PBEsol predicts that Pb6S2SeTe3 (Pmmm, no. 47) (biaxially strained by +1.5% in the (001) plane) has a volume of 30.8 Å^3/atom.
MS1 predicts that UFe2P2 (P4/nmm, no. 129) (biaxially strained by +1% in the (001) plane) has a DOS within ~0.2 eV of EF of 0.850 states/eV per atom, a spin polarization near the Fermi level of 46.36 % and a largest atomic spin magnetic moment of 0.318 Bohr magnetons.
SevenNet-0 (machine-learned potential) gives MoAu8 (I4/mmm, no. 139) an E_f of 0.09 eV/atom.
N12 gives Y3Sc2SiTe5 (C2/m, no. 12) (biaxially strained by -0.8% in the (010) plane) a calculated band gap Eg of 0.00 eV.
rev-vdW-DF2 predicts that Al6Se5S (P3m1) (at 0.5 GPa) has a volume of 24.1 Å^3/atom.
PBEsol gives CoAg5 (P4/mmm, no. 123) a mass density of 10.59 g cm⁻³, an average nearest-neighbor distance ⟨dNN⟩ of 2.734 Å, an a-axis length of 2.787 Å, a c lattice constant of 12.08 Å and a mean bond length between the Ag site and its 12 nearest neighbours of 2.827 Å.
r2SCAN predicts that Pb3SSe2 (C2/m, no. 12) (chemically ordered, Immm) has a calculated band gap Eg of 0.67 eV.
PBEsol gives HfZr2N3 (P21/m, no. 11) a mass density of 9.558 g cm⁻³, an average nearest-neighbor distance ⟨dNN⟩ of 2.246 Å, an a-axis length of 5.559 Å, a cell length b of 3.208 Å, a c lattice constant of 7.852 Å and a ∠(a, c) of the conventional cell of 90.07 deg.
r2SCAN gives Ti4SeTe7 (Pm, no. 6) a calculated band gap Eg of 0.00 eV.
r2SCAN predicts that KLiNb2S6 (R3, no. 146) has a directional harmonic mean hole mass ⟨1/mh*⟩⁻¹ of 0.800 m₀.
LAK predicts that FeCu2Ga (Fm-3m) (at 6 GPa) has a total magnetic moment per atom of 0.81 Bohr magnetons per atom.
OFR2 predicts that Sr2In6Pb (P-3m1, no. 164) (remark: doubtful: it includes the strain energy of another functional's geometry) has an E_f of -0.35 eV/atom.
MS1 predicts that Sr2Ca2Sb2Te (I4/mmm) has an E_f of -0.97 eV/atom.
PBE0 gives Mg2HgCdSe4 (P3, no. 143) a calculated band gap Eg of 2.34 eV.
HSE06 predicts that CrGeO3 (Pmma) (spins ferromagnetic) has a largest atomic spin magnetic moment of 3.292 Bohr magnetons.
r2SCAN predicts that TiPtSn (P63/mmc, no. 194) (lattice fixed to that of TiPtAl) has a DOS within ~0.2 eV of EF of 0.654 states/eV per atom.
PBEsol+DMFT gives MnFe4Al3 (P4/mmm, no. 123) a long-time d-shell moment in the paramagnet (maximum over sites) of 1.740 Bohr magnetons, a largest instantaneous d-shell magnetic moment of 2.518 Bohr magnetons and a quasiparticle mass enhancement of 2.456.
PBEsol gives K2VBr6 (Fm-3m, no. 225) (ferromagnetic (111) sheets with alternating magnetization) a DOS within ~0.4 eV of EF of 0.460 states/eV per atom, a largest atomic spin magnetic moment of 1.044 Bohr magnetons and an energy difference E − EFM (reference initialized as FM) of 26.24 meV per V atom.
PET-OMAD-S (machine-learned potential) gives AlAg5Zn2 (I4/mmm) (remark: without LO-TO splitting) a maximum zone-center phonon frequency (no LO-TO splitting) of 232 1/cm.
r2SCAN predicts that NbGeSi2O8 (Pm, no. 6) has a DOS within ~0.4 eV of EF of 0.099 states/eV per atom.
DD-RSH-CAM predicts that alpha-KrF2 (I4/mmm) (at 1 GPa) has a calculated band gap Eg of 8.67 eV.
LC-ωPBE predicts that Ba3SiO (Pm-3m, no. 221) has a calculated minimum direct energy gap of 3.616 eV.
PBEsol gives Ce2O2S (P-3m1, no. 164) (biaxially strained by +3% in the (0001) plane) (remark: doubtful) a DOS within ~0.2 eV of EF of 2.671 states/eV per atom.
HSE06 gives Ir3Fe3Cu2 (Cmmm) (remark: doubtful) a volume of 13.2 Å^3/atom.
optB88-vdW predicts that Na2YSbO4 (P2/m, no. 10) (remark: doubtful: it includes the strain energy of another functional's geometry) has an E_f of -2.31 eV/atom.
PBEsol gives Gd2CoAl4Ge2 (I4/mmm, no. 139) a total magnetic moment per atom of 1.57 Bohr magnetons per atom.
Experiment gives Si3N4 (amorphous) a refractive index of 2.06 (at 436 nm). HSE06 gives gamma-Si3N4 (Fd-3m) a strong-absorption edge at α = 10 × 10⁴ cm⁻¹ of 7.332 eV, a reflectivity at 589 nm of 13.10 %, a real refractive index (589 nm) of 2.134, an imaginary part of the refractive index at 589 nm of 0.000, a real refractive index (193 nm) of 2.492 and an imaginary part of the refractive index at 193 nm of 0.032.
HSE03 predicts that Au2CuAlTe4 (Aem2, no. 39) has a calculated band gap Eg of 0.00 eV.
LDA predicts that Fe2PdNi5 (Pmmm, no. 47) (remark: doubtful: it includes the strain energy of another functional's geometry) has an E_f of -0.03 eV/atom.
r2SCAN gives Cd2Zn3Ga3 (R32, no. 155) (remark: doubtful) a DOS within ~0.2 eV of EF of 0.325 states/eV per atom.
HSE06 predicts that CsRbLi2SSe (Amm2, no. 38) has a mass density of 2.664 g cm⁻³, an average nearest-neighbor distance ⟨dNN⟩ of 2.641 Å, an a-axis length of 5.249 Å, a cell length b of 5.179 Å, a c lattice constant of 15.74 Å and a mean bond length between the Li site and its 4 nearest neighbours of 2.449 Å.
LAK predicts that C8H8Fe2N8O4S2 (P-1, no. 2) (under 0.5 GPa) (remark: doubtful: a label or description may not fit the structure that was computed) has a calculated band gap Eg of 1.39 eV.